Computed values

RPBE gives HfSn$_3$O$_8$ (Pmmm) (at 6 GPa) a theoretical band gap of 1.3 eV. DFT (PBEsol) predicts that Zn$_2$SeTe (Pmn2$_1$) has a theoretical band gap of 0.8 eV. Measurements on ZnSe0.5Te0.5 (alloy, F-43m) find a band gap of 2.12 eV. DFT (PBEsol) predicts that ZrSi$_2$N$_4$ (I$\bar{4}$2d) has a theoretical band gap of 2.7 eV. HSE06@PBE predicts that In3GaSe3S (P3m1) has a theoretical band gap of 1.1 eV. PBE0@PBE gives Zn2HfPbO6 (R3) a theoretical band gap of 4.0 eV. r2SCAN meta-GGA gives Ir$_2$PtPdSi$_4$ (Pm) (ε$_{biax}$ = +1.6% in the (001) plane) a theoretical band gap of 0.0 eV. DFT-LDA gives GeSiO4 (Pmn21) a theoretical band gap of 2.6 eV. SCAN predicts that InAlS$_3$ (R32) has a theoretical band gap of 2.1 eV.